Simulation summary

Within PET-MAD-S 1.6 (machine-learned potential), ZrTiSi (P$\bar{6}$2m) is found to have a volume of 17.8 Å³/atom.
Within r²SCAN-L, ordered AuInTe$_{0.5}$Se$_{1.5}$ (P1) is found to have an energy of mixing from AuInTe2 and AuInSe2 in the P1 structure of 2.340 meV/atom.